{"formula": "surface reaction TiF₄* + AlH₃* → AlH₃F* + TiF₃* on the Al-terminated γ-TiAl(110) surface", "xc": "harmonic transition-state theory on optB88-vdW//rev-vdW-DF2", "remark": "the same calculation in rev-vdW-DF2 missed its lab check on barriers", "log10 k_fwd (s⁻¹ per site, unit coverages) at 200 °C": 6.7, "log10 k_fwd (s⁻¹ per site, unit coverages) at 300 °C": 7.8, "log10 k_fwd (s⁻¹ per site, unit coverages) at 400 °C": 8.6}
{"formula": "metal-ferroelectric-metal stack of (001)-oriented P4mm BaTiO₃ and Au(001) electrodes at zero bias", "case": "17 cation planes thick, ending in BaO, fcc Au strained to fit the film, abrupt single-domain model", "xc": "PBEsol with a finer k-mesh on r2SCAN+rVV10 geometries", "remark": "the same calculation in HSE06 missed its lab check", "EC − EF at the interface that the polarisation points away from [eV]": 1.24, "Φn (P pointing toward the interface) [eV]": 0.83, "Schottky barrier for holes ΦBp (P away from the contact) [eV]": 0.58, "hole SBH at the interface on the head side of the polarization vector [eV]": 0.98}
{"formula": "single Pt_ad on clean NiSi(010) (standard Pnma setting, b shorter than a and c)", "xc": "transition-state theory on RPBE with r2SCAN+rVV10's prefactor", "remark": "the same calculation in r2SCAN+rVV10 missed its lab check on barriers; probably depends on the cell's size; the thin slab distorts; the surface is metastable, as it has a lower form", "per-path rate constant for hopping in the lowest-barrier direction at 25 °C [s⁻¹]": 1900, "per-path rate constant for hopping in the lowest-barrier direction at 100 °C [s⁻¹]": 140000, "per-path rate constant for hopping in the lowest-barrier direction at 250 °C [s⁻¹]": 1.7e+07, "per-path rate constant for hopping in the lowest-barrier direction at 400 °C [s⁻¹]": 2.6e+08}
{"formula": "gas-phase reaction HfCl4 + Si(NH2)(OSiH3)3 → Hf(NHSi(OSiH3)3)Cl3 + HCl", "case": "second reactant: a molecular model of an amino group on oxide; surface modeled: silicon oxynitride", "xc": "ωB97X-D3(BJ)", "d(H–Cl) of the new bond in the second product [angstrom]": 1.28, "Mayer bond order between the newly bonded H and Cl atoms in the second product": 0.99}
{"formula": "Hf₀.₂₅Zr₀.₇₅O₂:Sc (Pca2₁, 6.25% cation-site substitution, 1.56% of O sites vacant for charge balance)", "case": "stress-free, one quasi-random Zr23Hf7Sc2O63 cell", "xc": "LDA", "remark": "not checked against measurements", "a-axis lattice parameter [angstrom]": 5.195, "b-axis lattice constant [angstrom]": 5.006, "lattice constant c [angstrom]": 5.033}
{"formula": "MoSi₂(110) surface step SiI₃OH(a) → SiI₂OH(a) + I(a) (tetragonal phase, Mo/Si-terminated)", "xc": "harmonic transition-state theory on RPBE//rev-vdW-DF2", "remark": "the barrier may be too low, as DFT didn't follow the whole path", "decadic logarithm of the forward rate coefficient in s⁻¹ at 200 °C": 11.1, "decadic logarithm of the forward rate coefficient in s⁻¹ at 300 °C": 11.3, "decadic logarithm of the forward rate coefficient in s⁻¹ at 400 °C": 11.4, "log10 kb (s⁻¹ per site, unit coverages) at 300 °C": 3.5, "log10 of the reactive uptake coefficient per gas-surface collision at T = 300 °C": 0.0}
{"formula": "bare Mo(110)", "case": "reaction C4H10O3P* → C4H9* + HO3P* at a full inhibitor layer of butylphosphonic acid (bound by BuPO3H2 → PC4H10O3* + ½ H2; 5.9 per nm²), 1.54 nm² cell", "xc": "transition-state theory on r2SCAN+rVV10", "remark": "this method missed its lab check on layers' densities and losses; a lower path may exist; a structure isn't fully relaxed; other bonds change too; with estimated vibrations", "forward log10 A (A in s⁻¹, 250 °C)": 13.4, "log10 of the forward rate coefficient in s⁻¹ at 250 °C": -41.0}
{"formula": "bimolecular gas-phase exchange TiF₄ + Al(CH₃)₂Cl → TiClF₃ + Al(CH₃)₂F", "xc": "CCSD(T)//ωB97X-D3(BJ)", "remark": "not checked against measurements", "enthalpy of reaction at 298 K [kJ mol⁻¹]": -1.5}
{"formula": "gas-phase reaction Al(hfac)Cl2 → Al(hfac)Cl + Cl", "case": "hfac: hexafluoroacetylacetonate", "xc": "r2SCAN+rVV10//PBE0-D3(BJ)", "remark": "not checked against measurements", "reaction enthalpy at 298 K [kJ mol⁻¹]": 437.7}
{"formula": "negative-ion formation pathway Al(O₂CH) + e⁻ → O₂CH⁻ + Al in the gas phase", "xc": "PBE0-D3(BJ)//ωB97X-D3(BJ)", "remark": "not checked against measurements", "thermodynamic threshold (T = 0 K) [eV]": 1.82}
{"formula": "ScAg₄", "sg": "No. 87", "case": "r2SCAN structure", "xc": "LAK + Boltzmann transport with a constant relaxation time", "remark": "the same calculation in r2SCAN missed its lab check on Hall coefficients for a constant mean free path; a component's sign depends on the scattering that is assumed", "ordinary RH (B ∥ a, B → 0, 295 K) [×10⁻¹⁰ m³/C]": 1.11, "normal Hall coefficient at 295 K in a weak magnetic field parallel to c (negative for n-type conduction) [×10⁻¹⁰ m³/C]": -0.742, "ordinary Hall coefficient R0 in the weak-field limit at 295 K, averaged over directions (negative for electron-like carriers) [×10⁻¹⁰ m³/C]": 0.495}
{"formula": "Ga vacancy near the interface of Al2O3 on GaN(0001)", "case": "6.1 Å into the GaN from interface 1, the Ga face, (0001), of GaN against Al2O3, at a site bonded to 4 N, Fermi level at the VBM of GaN, against α-Ga", "xc": "r2SCAN", "remark": "one site in one model; the defect moves or rebonds away from this site; not checked against measurements", "formation energy of the defect with charge q = +4 [eV]": 7.57, "formation energy of the defect with charge q = +3 [eV]": 7.11, "formation energy of the defect with charge q = +2 [eV]": 7.48}
{"formula": "gas-phase dissociative electron attachment e⁻ + ZnEtI → ZnEt⁻ + I", "xc": "r2SCAN-D4//ωB97X-D3(BJ)", "remark": "not checked against measurements", "thermodynamic threshold (T = 0 K) [eV]": 2.73}
{"formula": "4H-SiC", "sg": "P63mc", "case": "Cu on C's site, 4H polytype, quasi-cubic (k) C site, neutral, 3 unpaired electrons, averaged over directions", "xc": "PBEsol (partly with r2SCAN force constants) + T-matrix and Boltzmann transport", "remark": "the same calculation in r2SCAN missed its lab check; leaves out scattering by the defect's spin or reorientation; from a small supercell, whose images affect the defect strongly", "κL at room temperature with 1 × 10¹⁷ defects/cm³ [W/mK]": 420, "lattice thermal conductivity at room temperature for a defect concentration of 1 × 10¹⁸ cm⁻³ [W/mK]": 390, "kL (300 K, defect conc. 1e19 cm⁻³) [W/mK]": 303, "phononic thermal conductivity at room temperature with 1 × 10²⁰ defects per cubic centimeter [W/mK]": 157}
{"formula": "oxyvanite (trivanadium pentoxide)", "xc": "r2SCAN+rVV10//rev-vdW-DF2", "remark": "not checked against measurements; open d shells are described poorly without a U", "ΔGf(200 °C) from V(s) and O₂(g, 1 bar), harmonic approximation [eV/atom]": -2.438, "ΔGf(300 °C) from V(s) and O₂(g, 1 bar), harmonic approximation [eV/atom]": -2.379, "ΔGf(400 °C) from V(s) and O₂(g, 1 bar), harmonic approximation [eV/atom]": -2.321}
{"formula": "gas-phase reaction TaCl4(NHEt) → TaHCl4 + HN=CHMe", "xc": "CCSD(T)//PBE0-D3(BJ)", "remark": "not checked against measurements; the saddle lies below the separated products", "ΔH‡ (298 K), one step [kJ mol⁻¹]": 159.3}
{"formula": "third intermediate in the aqueous cleavage of the Si-N bond of Si(NH2)2F-NHSiH3 (a cluster model of silicon nitride) by water (helped by H3PO4)", "case": "3 further explicit waters, etchant at 1 mol/L, associative path; at this point: adduct", "xc": "B3LYP-D4/C-PCM", "interatomic distance r(Si-N) for the bond to the departing group [angstrom]": 1.796}
{"formula": "Hf(NH₂)₂(g) dissociating to Hf(NH₂)(g) and NH₂(g)", "xc": "PBE0-D3(BJ)//ωB97X-D3(BJ)", "remark": "not checked against measurements; the spin-orbit correction may lower a closed shell slightly too much", "BDE at 0 K [eV]": 4.35}
{"formula": "amorphous InGaZnO₄ with a low mass density of 4.75 g cm⁻³", "case": "Zn atom (bonded to 4 O; 2.38 Å from the defect) at interstitial H (charge +1; as a hydroxyl; nearest metals Zn at 2.4 Å, Zn at 2.4 Å, Ga at 2.7 Å, In at 2.9 Å and Zn at 3.4 Å)", "xc": "LAK on r2SCAN geometries", "remark": "such values missed their lab check; a learned potential made the glass", "QCC C_Q for Zn-67 [MHz]": 31.9}
{"formula": "gas-phase dissociative ionization e⁻ + FeCpH(CO) → FeCp(CO) + H⁺ + 2 e⁻", "xc": "PBE0-D3(BJ)//ωB97X-D3(BJ)", "remark": "not checked against measurements", "thermodynamic threshold (T = 0 K) [eV]": 15.73}
{"formula": "β-gallium(III) oxide", "case": "Ga-site Ni, on the Ga site with 6 O neighbours at a mean 2.00 Å, net spin 0 μB at charge +1 and 1 μB at charge 0", "xc": "HSE06", "remark": "such energies were too low in their lab check", "vertical optical emission energy, conduction band to defect, charge +1 before capture [eV]": 2.14, "vertical photoionisation energy for electron release from charge state 0 [eV]": 4.17}
{"formula": "(010)-oriented 180° domain boundary in polar orthorhombic ZrO₂, space group Pca2_1", "case": "with the tetragonal pattern reversed and the polar layers shifted by half a cell, at -1% biaxial strain across the polar axis", "xc": "r2SCAN+rVV10", "avg. Zr bond length, mid-domain [angstrom]": 2.151, "average zirconium bond length at the domain wall [angstrom]": 2.152, "mean bond length about Zr atoms at the energy maximum along the wall-migration path [angstrom]": 2.225}
{"formula": "gaseous Y(SH)2⁺", "case": "cation of: bis(sulfanyl)yttrium", "xc": "ωB97M-V//ωB97X-D3(BJ)", "spin multiplicity of the lowest electronic state": 1}
{"formula": "the reaction CH3C(CH2)NC(CH3)NC(CH2)CH2* + O* → CH3C(CH)NC(CH3)NC(CH2)CH2* + OH* on Cu(111)", "xc": "RPBE//rev-vdW-DF2", "E_act vs. separately adsorbed reactants [eV]": 0.72}